{"formula": "Mg₄CdBeS₃Te₃", "sg": "Cm", "xc": "r2SCAN meta-GGA", "strong-absorption onset (α = 10 μm⁻¹) [eV]": 3.856, "power reflection coefficient at 589 nm [%]": 17.82, "n at 589 nm": 2.461, "k at 589 nm": 0.000, "n at 193 nm": 2.209, "k at 193 nm": 2.049}
{"formula": "ZnSbI", "sg": "P2₁/m", "xc": "PBE0", "strong-absorption onset (α = 10 μm⁻¹) [eV]": 3.028, "power reflection coefficient at 589 nm [%]": 25.62, "n at 589 nm": 3.047, "k at 589 nm": 0.089, "n at 193 nm": 1.955, "k at 193 nm": 2.078}
{"formula": "Mg8S6TeSe", "sg": "I-42m", "xc": "r2SCAN meta-GGA", "strong-absorption onset (α = 10 μm⁻¹) [eV]": 4.617, "power reflection coefficient at 589 nm [%]": 13.39, "n at 589 nm": 2.154, "k at 589 nm": 0.000, "n at 193 nm": 2.478, "k at 193 nm": 1.624}
{"formula": "AgScO₂", "sg": "C2/m", "xc": "DFT (PBEsol)", "strong-absorption onset (α = 10 μm⁻¹) [eV]": 2.785, "power reflection coefficient at 589 nm [%]": 22.17, "n at 589 nm": 2.779, "k at 589 nm": 0.000, "n at 193 nm": 1.705, "k at 193 nm": 1.170}
{"formula": "ZnCd4SeS4", "sg": "P1", "xc": "HSE06 hybrid DFT", "strong-absorption onset (α = 10 μm⁻¹) [eV]": 3.780, "power reflection coefficient at 589 nm [%]": 17.68, "n at 589 nm": 2.451, "k at 589 nm": 0.011, "n at 193 nm": 2.772, "k at 193 nm": 1.255}
{"formula": "MgAs2P2", "sg": "P21/c", "xc": "HSE06 hybrid DFT", "strong-absorption onset (α = 10 μm⁻¹) [eV]": 2.558, "power reflection coefficient at 589 nm [%]": 30.86, "n at 589 nm": 3.489, "k at 589 nm": 0.185, "n at 193 nm": 2.280, "k at 193 nm": 2.557}
{"formula": "zinc selenide", "sg": "P4₂/mnm", "xc": "DFT (PBEsol)", "strong-absorption onset (α = 10 μm⁻¹) [eV]": 3.007, "n at 193 nm": 2.275, "k at 193 nm": 2.279, "experimental value": "ZnSe (F-43m): refractive index 2.4 (mean value)"}
{"formula": "BaN3Br", "sg": "P21/m", "xc": "RS-DDH", "strong-absorption onset (α = 10 μm⁻¹) [eV]": 6.678, "power reflection coefficient at 589 nm [%]": 8.836, "n at 589 nm": 1.846, "k at 589 nm": 0.000, "n at 193 nm": 2.560, "k at 193 nm": 0.018}
{"formula": "Ga₅AlN₅As", "sg": "P3", "xc": "revTPSS", "strong-absorption onset (α = 10 μm⁻¹) [eV]": 3.195, "power reflection coefficient at 589 nm [%]": 24.21, "n at 589 nm": 2.931, "k at 589 nm": 0.124, "n at 193 nm": 2.368, "k at 193 nm": 1.785}
{"formula": "tetragonal silicon disulfide", "sg": "I4̄2d", "case": "ruthenium atom occupying a silicon lattice site (Ru_{Si}), substitution level 1/8", "xc": "OFR2", "strong-absorption onset (α = 10 μm⁻¹) [eV]": 2.111, "power reflection coefficient at 589 nm [%]": 25.70, "n at 589 nm": 2.976, "k at 589 nm": 0.461, "n at 193 nm": 2.239, "k at 193 nm": 1.863}
{"formula": "Mg4CdHg5S2Se8", "sg": "Pm", "xc": "DFT (PBEsol)", "strong-absorption onset (α = 10 μm⁻¹) [eV]": 1.877, "power reflection coefficient at 589 nm [%]": 26.24, "n at 589 nm": 2.987, "k at 589 nm": 0.548, "n at 193 nm": 2.137, "k at 193 nm": 1.628}
{"formula": "InAl2Ga2Sb5", "sg": "Imm2", "xc": "r2SCAN meta-GGA", "strong-absorption onset (α = 10 μm⁻¹) [eV]": 1.813, "power reflection coefficient at 589 nm [%]": 43.10, "n at 589 nm": 4.413, "n at 193 nm": 0.806, "k at 193 nm": 2.269}
{"formula": "TlIn₂WO₃F₃", "sg": "R3", "xc": "DFT (PBEsol)", "strong-absorption onset (α = 10 μm⁻¹) [eV]": 2.482, "power reflection coefficient at 589 nm [%]": 24.44, "n at 589 nm": 2.956, "k at 589 nm": 0.001, "n at 193 nm": 1.972, "k at 193 nm": 1.232}
{"formula": "FeRuAl₆", "sg": "Pmn2₁", "xc": "B1WC", "strong-absorption onset (α = 10 μm⁻¹) [eV]": 1.588, "power reflection coefficient at 589 nm [%]": 44.44, "n at 589 nm": 4.657, "k at 589 nm": 1.237, "n at 193 nm": 1.588, "k at 193 nm": 2.836}
{"formula": "CsNa₂CuO₂", "sg": "Fmmm", "xc": "DD-RSH-CAM", "strong-absorption onset (α = 10 μm⁻¹) [eV]": 5.954, "power reflection coefficient at 589 nm [%]": 7.602, "n at 589 nm": 1.761, "k at 589 nm": 0.000, "n at 193 nm": 2.217, "k at 193 nm": 0.335}
{"formula": "BaCuNiF₆", "sg": "C2", "xc": "HSE06 hybrid DFT", "strong-absorption onset (α = 10 μm⁻¹) [eV]": 4.256, "power reflection coefficient at 589 nm [%]": 4.985, "n at 589 nm": 1.575, "k at 589 nm": 0.000, "n at 193 nm": 1.562, "k at 193 nm": 0.004}